reaction Ti(CH3CH(CH3)O)* → TiO* + CH3CHCH3* on N/Ti-terminated TiN(100) / rev-vdW-DF2 (remark: this method puts whole depositions too far uphill) / reaction energy at infinite separation of the adsorbed species: -0.66 eV
zinc-blende InP (F-43m), O on P's site next to P on In's site, charge +1, C3v symmetry, local vibrational mode: the 2nd highest of 7 found about its light atoms, 2-fold degenerate / RPBE at r²SCAN's lattice (remark: further local modes may be missing) / harmonic wavenumber for a supercell of 64 lattice sites with single-k-point sampling: 383 cm^-1
reconstructed amorphous SiO2 with F, one impact of a neutral 50 eV Ar atom, perpendicular impact on a slab at 0 K, lateral offsets of 0.56 Å from F lying 1.4 Å below the uppermost host atom and 0.92 Å from Si lying 2.3 Å below it, depth negative above that atom / r²SCAN molecular dynamics (remark: one trajectory, not a mean; a learned potential made the glass) / distance from the projectile to the nearest atom at 0.8 fs: 3.25 Å / distance from the projectile to the nearest atom at 5 fs: 2.61 Å / distance from the projectile to the nearest atom at 9.2 fs: 1.99 Å / distance from the projectile to the nearest atom at 13.7 fs: 1.49 Å / distance from the projectile to the nearest atom at 15.7 fs: 1.41 Å / distance from the projectile to the nearest atom at 19.9 fs: 1.67 Å
OH-terminated m-ZrO2(-111) (4.5 bridging OH nm⁻²), F atom (bonded to C, and to Zr of the surface) of intact adsorbed octafluorocyclobutane, at a coverage of 0.75/nm² / r²SCAN+rVV10 / F-C bond distance: 1.35 Å / fluorine–zirconium bond distance to the surface: 2.64 Å / vertical distance above the highest heavy atom of the adsorbate-free surface: 1.0 Å
HfZrO4 (Pc), Ta on Hf's site next to interstitial H, net spin 0 μB at charge 0 and 1 μB at charge -1, in a metastable form at charge -1 / HISS (remark: such values missed their lab check) / vertical emission energy for radiative electron capture at charge state 0: 0.18 eV / vertical optical transition energy for electron ionization at q = -1: 2.11 eV
amorphous HfO2 with 6.7 OH groups/nm², Cl atom (bonded to Ge, and to Hf of the surface) of intact adsorbed GeCl4, at a coverage of 0.84/nm² / HSE06 ΔSCF on r²SCAN+rVV10 geometries (remark: its lab check passed, but had no case like this; one small patch, and a learned potential made the glass; at best metastable, as a reacted form is lower) / Cl 2p3/2 binding energy (referenced to the vacuum level of the adsorbate-free surface, calibrated to one measured line): 203.12 eV
a-InGaZnO4 (low density, 4.75 g/cc), O atom (neighbours Ga at 1.82 Å (which has 4 O), In at 2.12 Å (5 O), In at 2.14 Å (3 O); 3.41 Å from the defect) at an O vacancy holding one H (charge 0; as H on metal; the missing O was bonded to 2 In and 1 Ga; nearest metals Ga at 1.8 Å, In at 2.3 Å, Zn at 2.9 Å, In at 3.0 Å and Ga at 3.1 Å) / HSE06 on r²SCAN geometries (remark: a learned potential made the glass; this form is never the stable one in HSE06) / s-orbital spin population in the atom's PAW sphere: 0.011 electrons / np↑ − np↓ within the atomic PAW sphere: 0.052 electrons
dissociation of TiCl4* into TiCl3* and Cl* on the Si-terminated C54 TiSi2(111) surface precovered with 5.9 I atoms/nm², cell cross-section 1.36 nm^2 / rev-vdW-DF2 (remark: this method missed its lab check on clean surfaces' barriers; the layer has a lower arrangement that the search missed; only an estimate, as no saddle converged) / transition-state energy relative to the adsorbed reactant: 0.54 eV
reaction Ru(dmpd)2* + O* → Ru(dmpd)* + CH3C(CH2)CHC(CH3)CH2O* on Ru(0001), dmpd: 2,4-dimethylpentadienyl / optB88-vdW//rev-vdW-DF2 (remark: this method puts whole depositions too far uphill) / reaction energy at infinite separation of the adsorbed species: -1.67 eV
RhCl(CO)2(ads) → RhCl(CO)(ads) + CO(ads) on RhAl(110) (Al/Rh termination, Al precoverage 15.8 nm⁻²), cell cross-section 1.01 nm^2 / r²SCAN+rVV10//rev-vdW-DF2 (remark: the same calculation in rev-vdW-DF2 missed its lab check on clean surfaces' barriers; the barrier may be far too high, as the path may not begin at the reactant's lowest pose; the saddle has no imaginary mode on a rigid slab; the surface itself rearranges; the clean surface's value is doubtful) / coverage-induced shift of the transition-state energy from its clean-surface value, both relative to the gas phase: -0.05 eV
aqueous redox couple [Ni(NH3)5(H2O)]³⁺/[Ni(NH3)5(H2O)]²⁺, written as [Ni(NH3)5(H2O)]³⁺ + e⁻ ⇌ [Ni(NH3)5(H2O)]²⁺ / r²SCAN-D4/SMD//B3LYP-D4 with 12 explicit outer waters (remark: the method's mean absolute error on like measurements is 0.30 V) / standard electrode potential vs SHE: 1.07 V
zinc-blende AlAs (F-43m), C on As's site next to Te on As's site, charge 0, atom: Al with 1 C at 1.99 Å, 2 As at 2.50 Å and 1 Te at 2.77 Å, 2.0 Å from the defect / r²SCAN / ground-state Bader charge of Al: 2.04 e / Bader charge difference Δq of Al (defective minus pristine crystal): 0.05 e
hexagonal boron nitride, C_N–B_N center, at the measured lattice, charge +3, atom: N with 4 B at 1.54 to 1.58 Å, 1.5 Å from the defect / HSE06 ΔSCF on r²SCAN geometries (remark: such values missed their lab check) / change in nitrogen 1s binding energy from its perfect-crystal value: 4.56 eV
amorphous oxide of In and Ga in the atomic ratio 1:2, In atom (bonded to 5 O; 3.62 Å from the defect) at an O vacancy with one H 4.3 Å away (charge +1; as H on metal; the missing O was bonded to 1 In and 2 Ga; the metals nearest to the vacant site are Ga at 1.9 Å, In at 2.0 Å, Ga at 2.3 Å, In at 2.9 Å and Ga at 3.5 Å) / LAK on r²SCAN geometries (remark: such values missed their lab check, which had only other elements; a learned potential made the glass; the sign means little, as η is near 1) / nuclear quadrupole interaction constant C_Q(¹¹⁵In): 113 MHz
reaction in water in which HF and H3O⁺ jointly split the Ge–N bond of a GeF3-NH2 cluster mimicking an oxidized germanium nitride surface, 3 additional explicit water molecules, 1 M preassociated etchant, associative pathway / LC-ωPBE-D3(BJ)/SMD//B3LYP-D4 (remark: this method missed its lab check) / activation free energy at 25 °C (largest rise from the reactants or any earlier minimum): 101.9 kJ/mol / decadic logarithm of the Eyring–Polanyi rate per bond in s⁻¹ at 25 °C with the pre-formed etchant complex at 1 mol dm⁻³: -5.1
Ru_5/β-Si3N4(10-10), NH2 density 4.5 nm⁻², NH density 4.5 nm⁻², adsorption only, no surface reaction / GGA-PBEsol (remark: the same calculation in r2SCAN+rVV10 missed its lab check; may include a change of the surface itself; an atom lies within the surface; rests on an intact structure that is metastable against reacting with the surface; the flat form isn't level) / E_upright/heaped − E_flat: -1.55 eV
Ir(111)-(2×2) with 0.25 ML of O in fcc sites, Cl atom (bonded to Al) of intact adsorbed AlMeCl2, at a coverage of 0.98/nm² / r²SCAN ΔSCF on r²SCAN+rVV10 geometries (remark: its lab check passed, but had no case like this; at best metastable, as a reacted form is lower) / Cl 2p3/2 BE (vs. EF, one-point calibration to experiment): 198.01 eV
Si3N4 on the polar faces of Al0.25Ga0.75N, Ga atom (bonded to 3 N at 1.95 to 2.07 Å and 1 Si at 2.40 Å; 1.8 Å from the defect's centre; 0.6 Å into the Al0.25Ga0.75N from the interface at the metal face (0001) of Al0.25Ga0.75N) at an N vacancy (charge -1; 1.2 Å into the amorphous Si3N4 from the interface at the metal face (0001) of Al0.25Ga0.75N) in a stack / r²SCAN ΔSCF on HSE06 geometries (remark: atoms' shifts narrowly missed their lab check; one small model of the interface) / Ga 2p binding energy shift with respect to the same atom without the defect: -0.50 eV
ZrO2 in the monoclinic P21/c phase, Y substituting on 6.25% of cation sites and H on 3.12% of anion sites, zero external stress, random alloy modelled by one Zr30Y2O62H2 SQS / r²SCAN+rVV10 / average Born effective charge of Y: 3.86 e / average Born effective charge of Zr: 5.26 e / average Born effective charge of O: -2.64 e / average Born effective charge of H: -0.91 e
(110) surface of germanium with every outermost atom terminated by a single hydrogen atom, etch step (*Ge)(*GeH)2GeBr + HBr(g) → (*GeH)2GeBr2 + *GeH (HBr breaking the Ge-Ge back bond), supercell cross-section 1.36 nm² / HSE06-D3(BJ)//r²SCAN+rVV10 with a ωB97M-V cluster correction (remark: not checked against measurements) / adsorption energy ΔE_ads of the unreacted species (more negative = more strongly bound): -0.22 eV / relative energy of the product (separated reactants = 0): -0.21 eV
InMe3 adsorbed on chlorinated α-Al2O3(0001), with 5.1 terminal Cl and 5.1 bridging OH per nm², molecular adsorbate, areal density 0.73 nm⁻² / r²SCAN+rVV10 (remark: at best metastable, as a reacted form is lower in r2SCAN+rVV10) / adsorption-induced deformation energy of the surface: 0.40 eV / E(adsorbate in adsorbed geometry) − E(relaxed free adsorbate): 0.12 eV / adsorbate-surface interaction energy relative to the deformed fragments: -1.05 eV / nonlocal dispersion contribution to the adsorption energy: -0.37 eV
GaN (gallium nitride), O_N–In_Ga center, charge +1, atom: In with 3 N at 2.08 to 2.09 Å and 1 O at 2.17 Å, part of the defect / PBEsol ΔSCF on r²SCAN geometries (remark: such values missed their lab check, which had only other elements) / In 3d core-level shift with respect to In_Ga in the 0 charge state: 0.82 eV
formation of C2H5* and I* from CH3CH2I* on the Rh(111) slab with EtCp preadsorbed at a surface density of 1.9 nm⁻², cell cross-section 1.57 nm^2 / harmonic transition-state theory on RPBE//rev-vdW-DF2 (remark: any barrier to entering the layer is left out) / log₁₀ of the reaction probability per gas-surface collision at 300 °C, without blocking by the layer: -5.2
bare Si(100)-p(2×2) with buckled dimers, reaction AlCl3 → AlCl2* + Cl* (dissociative adsorption), slab area 1.18 nm² per cell / rev-vdW-DF2//r²SCAN+rVV10 (remark: not checked against measurements) / binding energy of the reactant to the surface (negative if bound): -2.07 eV / final-state energy referenced to the separated reactants: -1.94 eV / ΔE_rxn relative to the separated reactants, best site found: -2.15 eV